Calculated properties

[ωB97M-V/SMD//B3LYP-D4] second intermediate in the aqueous cleavage of the Si-Cl bond of SiCl3-Cl by water, 3 further explicit waters, in pure water, associative path; at this point: adduct: bond order (Wiberg) of the Si–Cl linkage to the departing fragment = 0.43, IAO charge on the central Si atom = 1.31 e, leaving Cl atom charge (IAO) = -0.58 e, Wiberg bond order of the new Si–O bond = 0.72
[r2SCAN+rVV10] O2 on bare alpha-MoO3(010), molecularly adsorbed at 0.77 per nm² (remark: not checked against measurements): E_ads (negative for stable adsorption) = -0.14 eV
[ωB97M-V//r2SCAN+rVV10] dried amorphous SiO2, with strained, exposed Si and 1.4 free OH per nm², reaction [C4H9S]* + HfCl4 → Cl* + [C4H9S]HfCl3 at a full inhibitor layer of butanethiol (bound by BuSH → C4H9S* + H*; 0.7 per nm²), 1.45 nm² cell (remark: not checked against measurements; one patch of a glass that a learned potential made; the slab has a lower form): transition-state energy relative to the separated reactants = 0.54 eV, barrier height measured from the adsorbed state = 1.70 eV, ΔE_rxn (separated reactants → adsorbed products) = -0.23 eV, reaction energy to the fully separated products, referenced to the separated reactants = 0.72 eV
[HSE06] β-silicon nitride, (O_N + P_Si) complex, lowest-energy structure taken separately for each charge (remark: not checked against measurements): lowest principal value of the defect elastic dipole, q = -2, Fermi energy at the valence-band maximum (expansion positive) = 5.0 eV, intermediate principal value of the elastic dipole tensor (positive = expansive) for charge state -2, Fermi level at the VBM = 7.7 eV, largest eigenvalue of the defect force-dipole tensor at charge -2, with the Fermi level at the valence band edge (positive when the defect expands the lattice) = 13.2 eV
[r2SCAN+rVV10//rev-vdW-DF2] surface reaction Al(C2H5)Cl2_ads → Al(C2H5)Cl_ads + Cl_ads on IrAl(110), Al/Ir termination (remark: the same calculation in rev-vdW-DF2 missed its lab check): forward activation barrier from the adsorbed reactant = 0.25 eV, apparent activation energy relative to the gas-phase reactant = -2.02 eV
[r2SCAN] TiSi2 (Fddd), interstitial Fe (remark: not checked against measurements): E_sol(Fe) vs. bulk Fe = 1.74 eV
[r2SCAN ΔSCF on r2SCAN+rVV10 geometries] clean monoclinic ZrO2(-111) slab, surface O atom (bonded to 2 Zr, and to Si of the adsorbate; 0.2 Å above the adsorbate-free surface's top heavy atom) beside reacted SiMe3(NHSiMe3) (split into C3H9Si (on O) and C3H10NSi (on Zr)), 0.75 nm⁻² coverage (remark: its lab check passed, but had no case like this; other products may be lower): O 1s core ionization energy (relative to the vacuum level of the surface with no adsorbate, calibrated using one experimental peak) = 535.83 eV, ΔBE(O 1s) vs. the substrate peak = 0.68 eV, O 1s BE shift from the substrate line (initial-state part only) = 0.00 eV, final-state contribution to the O 1s core-level shift relative to the substrate peak = 0.68 eV
[PBEsol] Mn_3 cluster supported on a WS2 monolayer, most stable configuration found, no reaction with the surface (remark: the same calculation in r2SCAN+rVV10 missed its lab check; its magnetic state differs between methods): cluster binding energy per atom vs. separated adatoms on the surface (positive = bound) = 1.00 eV, average energy per atom needed to remove all atoms of the cluster from the surface to vacuum as free atoms = 2.02 eV